Calculations on tetragonal SrPbTi<sub>2</sub>O<sub>6</sub> in I-42m with LDA (remark: doubtful: the cell and its end members may not have kept one structure) yield an alloy formation enthalpy from the I4/mcm parent compounds SrTiO<sub>3</sub> and PbTiO<sub>3</sub> of -0.614 meV atom⁻¹.